With diffusion Monte Carlo on cohesion (with LDA's fixed nodes, against r2SCAN+rVV10), we obtain for ScSBr (Pmmn, No. 59) a ΔE_coh (DMC − DFT) of -0.21 eV per atom.